Calculated properties

| Crystal | Space group | Case | Functional | Result |
|---|---|---|---|---|
| SnGaAlI6 | R3, #146 | under uniaxial strain of +1% in the [1-100] direction | r2SCAN50 | theoretical band gap 4.9 eV |
| L12 AuPd3 | Pm-3m | - | EAM (force field) | atomic volume 15 Å³ per atom |